surface reaction C₂H₄(ads) + O(ads) → CH₂CH(ads) + OH(ads) on Mo(110); harmonic transition-state theory on optB88-vdW//rev-vdW-DF2 (remark: the same calculation in rev-vdW-DF2 missed its lab check on barriers); 200 °C forward rate constant per site at unit coverages, log10(k/s⁻¹) -1.6; 300 °C forward rate constant per site at unit coverages, log10(k/s⁻¹) 1.0; 400 °C forward rate constant per site at unit coverages, log10(k/s⁻¹) 2.8; log10 of the backward rate constant in site⁻¹ s⁻¹ at 300 °C and unit coverages 6.5
scission of surface-bound Ru(C₂H₅)Cl₃ into surface-bound RuCl₃ and C₂H₅ on Ru(0001); harmonic transition-state theory on optB88-vdW//rev-vdW-DF2 (remark: the same calculation in rev-vdW-DF2 missed its lab check on barriers; further bonds break past the saddle); log10 k_fwd (s⁻¹) at 200 °C 7.6; log10 k_fwd (s⁻¹) at 300 °C 8.6; log10 k_fwd (s⁻¹) at 400 °C 9.2; log10 of the backward rate constant in site⁻¹ s⁻¹ at 300 °C and unit coverages 9.8